Dy2MoO5 (P2/m) was studied in r2SCAN meta-GGA, where its modulus of rigidity equals 65 GPa and its Young's modulus equals 173 GPa.
Within r2SCAN meta-GGA, Be$_{2}$Mg$_{2}$N$_{2}$O (R$\bar{3}$m) is found to have a modulus of rigidity of 165 GPa and a Young's modulus of 383 GPa.